According to r2SCAN + T-matrix and Boltzmann transport, Cr replacing C (Cr$_\text{C}$) in 4H-SiC (4H, C(k) site, q = 0, 2 unpaired spins, Cr relaxes off-site to a geometry resembling Cr_i–V_C, direction-averaged) (remark: this method missed its lab check; leaves out scattering by the defect's spin or reorientation) has a threshold defect concentration (lowering the lattice thermal conductivity at 300 K by 10%) of 2.3e+18 cm⁻³ and a threshold defect concentration (lowering the lattice thermal conductivity at 300 K by 50%) of 4.2e+19 cm⁻³.
According to HSE06 (partly with r2SCAN force constants) + T-matrix and Boltzmann transport, As replacing O (As$_\text{O}$) in ZnInGaO$_{4}$ (R3m) (ordered cell, site: O, coordination: 1 Ga + 3 Zn, defect charge: 0, unpaired electrons: 1, directional avg.) (remark: the same calculation in r2SCAN missed its lab check; leaves out scattering by the defect's spin or reorientation; the real, disordered material conducts heat much less well) has a threshold defect concentration (lowering the lattice thermal conductivity at 300 K by 10%) of 6.9e+18 cm⁻³ and a threshold defect concentration (lowering the lattice thermal conductivity at 300 K by 50%) of 1.5e+20 cm⁻³.
At the r2SCAN + T-matrix and Boltzmann transport level, interstitial Cu in diamond cubic Si (Fd-3m) (neutral, 1 unpaired electron) (remark: this method missed its lab check; leaves out scattering by the defect's spin or reorientation; sensitive to a small gap between the defect's levels) shows a threshold defect concentration (lowering the lattice thermal conductivity at 300 K by 10%) of 3.7e+18 cm⁻³ and a threshold defect concentration (lowering the lattice thermal conductivity at 300 K by 50%) of 9.2e+19 cm⁻³.
According to PBEsol (partly with r2SCAN force constants) + T-matrix and Boltzmann transport, the Cu interstitial (Cu$_\text{i}$) in monoclinic HfO$_{2}$ (P2$_{1}$/c) (defects of charge +1, no scattering by free electrons or holes, mean over crystal directions) (remark: the same calculation in r2SCAN missed its lab check on dopants that give free carriers; the defect's scattering is probably a little low; the host's anharmonic force constants fit less well than usual) has a threshold defect concentration (lowering the lattice thermal conductivity at 300 K by 10%) of 6.8e+19 cm⁻³.
According to r2SCAN + T-matrix and Boltzmann transport, Mn on Sn's site in rutile SnO2 (P42/mnm) (neutral, 3 unpaired electrons, averaged over directions) (remark: this method missed its lab check; leaves out scattering by the defect's spin or reorientation) has a threshold defect concentration (lowering the lattice thermal conductivity at 300 K by 10%) of 6.9e+19 cm⁻³.
According to HSE06 (partly with r2SCAN force constants) + T-matrix and Boltzmann transport, interstitial Al in beta-Ga2O3 (C2/m) (charge +3, no free-carrier scattering, averaged over directions) (remark: the same calculation in r2SCAN missed its lab check on dopants that give free carriers; the defect's scattering is probably a little low) has a threshold defect concentration (lowering the lattice thermal conductivity at 300 K by 10%) of 1.9e+19 cm⁻³ and a threshold defect concentration (lowering the lattice thermal conductivity at 300 K by 50%) of 3.1e+20 cm⁻³.
At the PBEsol (partly with r2SCAN force constants) + T-matrix and Boltzmann transport level, Ti replacing Al (Ti$_\text{Al}$) in AlN (q = -1, 2 unpaired e⁻, directional avg., excl. free-carrier scattering) (remark: the same calculation in r2SCAN missed its lab check on dopants that give free carriers; the defect's scattering is probably a little low; leaves out scattering by the defect's spin or reorientation) shows a threshold defect concentration (lowering the lattice thermal conductivity at 300 K by 10%) of 4.9e+18 cm⁻³ and a threshold defect concentration (lowering the lattice thermal conductivity at 300 K by 50%) of 8e+19 cm⁻³.
At the r2SCAN + T-matrix and Boltzmann transport level, the Ni interstitial (Ni$_\text{i}$) in zinc-blende AlP (neutral charge state) (remark: this method missed its lab check; rough, as an atom is too loosely held to be harmonic) shows a threshold defect concentration (lowering the lattice thermal conductivity at 300 K by 10%) of 9.9e+18 cm⁻³ and a threshold defect concentration (lowering the lattice thermal conductivity at 300 K by 50%) of 1.7e+20 cm⁻³.
According to PBEsol (partly with r2SCAN force constants) + T-matrix and Boltzmann transport, N replacing Te (N$_\text{Te}$) in ZnTe (defects of charge -1, ignoring scattering from mobile carriers) (remark: the same calculation in r2SCAN missed its lab check on dopants that give free carriers; the defect's scattering is probably a little low) has a threshold defect concentration (lowering the lattice thermal conductivity at 300 K by 10%) of 1.9e+19 cm⁻³ and a threshold defect concentration (lowering the lattice thermal conductivity at 300 K by 50%) of 2.2e+20 cm⁻³.
At the HSE06 (partly with r2SCAN force constants) + T-matrix and Boltzmann transport level, W replacing Si (W$_\text{Si}$) in zinc-blende Ge$_{0.5}$Si$_{0.5}$ (ordered structure, charge state -1, 1 unpaired electron, free-carrier scattering neglected) (remark: the same calculation in r2SCAN missed its lab check on dopants that give free carriers; leaves out scattering by the defect's spin or reorientation; from a small supercell, whose images affect the defect strongly; the real, disordered material conducts heat much less well; the force constants are rough) shows a threshold defect concentration (lowering the lattice thermal conductivity at 300 K by 10%) of 9.3e+17 cm⁻³ and a threshold defect concentration (lowering the lattice thermal conductivity at 300 K by 50%) of 2e+19 cm⁻³.
According to HSE06 (partly with r2SCAN force constants) + T-matrix and Boltzmann transport, Te on Ge's site in diamond-cubic Ge (Fd-3m) (neutral) (remark: the same calculation in r2SCAN missed its lab check; from a small supercell, whose images affect the defect strongly; the force constants are rough) has a threshold defect concentration (lowering the lattice thermal conductivity at 300 K by 10%) of 1e+19 cm⁻³ and a threshold defect concentration (lowering the lattice thermal conductivity at 300 K by 50%) of 1.7e+20 cm⁻³.
At the HSE06 (partly with r2SCAN force constants) + T-matrix and Boltzmann transport level, the P interstitial (P$_\text{i}$) in AlAs (defects of charge -1, ignoring scattering from mobile carriers) (remark: the same calculation in r2SCAN missed its lab check on dopants that give free carriers; the defect's scattering is probably a little low; from a small supercell, whose images affect the defect strongly) shows a threshold defect concentration (lowering the lattice thermal conductivity at 300 K by 10%) of 2.2e+18 cm⁻³ and a threshold defect concentration (lowering the lattice thermal conductivity at 300 K by 50%) of 2.9e+19 cm⁻³.
According to PBEsol (partly with r2SCAN force constants) + T-matrix and Boltzmann transport, interstitial Fe in MgO (Fm-3m) (charge +3, 5 unpaired electrons, no free-carrier scattering) (remark: the same calculation in r2SCAN missed its lab check on dopants that give free carriers; the defect's scattering is probably a little low; leaves out scattering by the defect's spin or reorientation) has a threshold defect concentration (lowering the lattice thermal conductivity at 300 K by 10%) of 8.8e+18 cm⁻³ and a threshold defect concentration (lowering the lattice thermal conductivity at 300 K by 50%) of 1.2e+20 cm⁻³.
According to PBEsol (partly with r2SCAN force constants) + T-matrix and Boltzmann transport, Sn replacing As (Sn$_\text{As}$) in GaAs (charge state +1, 2 unpaired electrons, free-carrier scattering neglected) (remark: the same calculation in r2SCAN missed its lab check on dopants that give free carriers; the defect's scattering is probably a little low; leaves out scattering by the defect's spin or reorientation; rough, as its electronic state depends on the k-points) has a threshold defect concentration (lowering the lattice thermal conductivity at 300 K by 10%) of 9.1e+18 cm⁻³ and a threshold defect concentration (lowering the lattice thermal conductivity at 300 K by 50%) of 1.8e+20 cm⁻³.